Simulation summary

Q: What does RPBE//r2SCAN+rVV10 give for the reaction Si* + TiF4(g) → [1 Ti in Si's place]* + SiF4(g) at a top Si atom (originally bonded to 4 O) on amorphous SiO₂ (1.4 free OH per nm²) (1.45 nm^2 surface supercell) (remark: not checked against measurements; one patch of a glass that a learned potential made; the site is in a strained three-membered ring; the surface is metastable, as it has a lower form)?
A: The energy of reaction for the conversion is -0.16 eV.

Q: What does ωB97M-V//r2SCAN+rVV10 give for the reaction Ge* + 2 AlCl3(g) → [2 Al in Ge's place, with 2 Cl adsorbed]* + GeCl4(g) at a top Ge atom (originally bonded to 5 O) on clean GeO₂(110) (rutile) (1.43 nm^2 surface supercell) (remark: not checked against measurements; sensitive to the slab's thickness; the new atom lies far from the old one's site)?
A: The energy of reaction for the conversion is -4.98 eV.